Calculated properties

Within r2SCAN+U, KCrTi2O6 (C2/m) is found to have a maximum atomic magnetic moment μ_max of 2.38 μ_B, a spontaneous magnetization of 0.00 T and an energy gain of the FM state over the most stable alternative spin configuration of -13 meV per magnetic atom.

Within r2SCAN, Li2FeVO4 (C222_1, no. 20) is found to have a maximum atomic magnetic moment μ_max of 3.71 μ_B, a spontaneous magnetization of 0.00 T, an abs((N_↑ − N_↓)/(N_↑ + N_↓)) at E_F of 0.0 % and an energy gain of the FM state over the most stable alternative spin configuration of -147 meV per magnetic atom.